Calculated properties

RPBE ΔSCF on r2SCAN+rVV10 geometries predicts that a C atom (in C14H17Ru; bonded to H and C, and to 2 Ir of the surface) of reacted Ru(EtCp)2 (split into C14H17Ru (on Ir) and H (on Ir)) on bare Ir(111) (coverage 0.98 per nm²) (remark: not checked against measurements; other products may be lower) has a core-level C 1s binding-energy shift (relative to C bonded to H, 2 C and Ru in gaseous Ru(EtCp)2, 1.43, 1.43 and 2.18 Å from its heavy neighbours, after adding the adsorbate-free surface's work function) of -0.62 eV.
HSE06 on r2SCAN+rVV10 geometries gives Ba-doped polar orthorhombic ZrO<sub>2</sub> (Pca2₁) with Ba on 3.12% of cation sites and charge-compensating vacancies on 1.56% of O sites ((001) thin film, +1% epitaxial strain, one Zr<sub>31</sub>BaO<sub>63</sub> SQS supercell, lowest unconstrained path found for ferroelectric switching of 32 f.u.) a computed band gap (at the transition state) of 5.14 eV.